Simulation summary

At the r2SCAN with HSE06 band edges level, a Mg-on-Ta substitution (Mg_Ta) in ferroelectric lithium tantalate (remark: the carriers may be the host's own; a charge may not be stable; the host's gap is unsure; the carriers probably lie mostly on the host's atoms) shows an E(3+/+) - E_VBM of 0.93 eV and an E_CBM - E(3+/+) of 4.51 eV.

At the r2SCAN with HSE06 band edges level, an interstitial P atom (P_i) in m-zirconia (remark: a lower state may be missing; an unsure finite-size correction; the host's gap may be too narrow) shows an E(5+/3+) - E_VBM of 2.44 eV and an E_CBM - E(5+/3+) of 2.77 eV.

According to HSE06, a N-on-O substitution (N_O) in tetragonal hafnium oxide (remark: the host's gap may be too narrow; not checked against measurements) has an E(3+/+) - E_VBM of 2.09 eV, an E_CBM - E(3+/+) of 4.22 eV, an E(+/−) - E_VBM of 2.36 eV and an E_CBM - E(+/−) of 3.96 eV.

At the HSE06 level, a Ta-on-Sb substitution (Ta_Sb) in rhombohedral antimony telluride (remark: an unsure finite-size correction; spin-orbit coupling matters here, and is left out; a less sure level; less sure for a partly filled d or f shell; a charge may not be stable; this method missed its lab check) shows an E(2+/+) - E_VBM of 0.24 eV, an E_CBM - E(2+/+) of 0.19 eV, an E(+/0) - E_VBM of 0.38 eV and an E_CBM - E(+/0) of 0.05 eV.

According to r2SCAN with HSE06 band edges, a Ta-on-Y substitution (Ta_Y) in YAG (YAG) (remark: spin-orbit coupling matters here, and is left out; less sure for a partly filled d or f shell; the carriers may be the host's own; a charge may not be stable; the host's gap may be too narrow) has an E(0/−) - E_VBM of 6.08 eV and an E_CBM - E(0/−) of 0.17 eV.

At the DD-r2SCAN level, an As-on-N substitution (As_N) in beta-silicon nitride (on the N site with 3 Si neighbours at a mean 1.74 Å, net spin 0 μB at charge 0 and 1 μB at charge -1) (remark: one charge is never the lowest (negative U)) shows an E(0/−) - E_VBM of 5.77 eV and an E_CBM - E(0/−) of 1.18 eV.

At the HSE06 level, a N-on-O substitution (N_O) in α-gallium oxide (R-3c) (remark: the host's gap may be too narrow; not checked against measurements) shows an E(0/−) - E_VBM of 2.20 eV and an E_CBM - E(0/−) of 2.44 eV. In experiments on Ga2O3 (β, C2/m), the defect level above the valence band is 0.165 eV (film, for N, acceptor).

At the r2SCAN with HSE06 band edges level, Fe on Al's site in ScAl7N8 (Cm) (an ordered alloy, on the 2a site with 4 N neighbours at a mean 1.91 Å) (remark: less sure for a partly filled d or f shell; the host's gap may be too narrow; this method missed its lab check) shows an E(−/2−) - E_VBM of 5.03 eV and an E_CBM - E(−/2−) of 0.31 eV.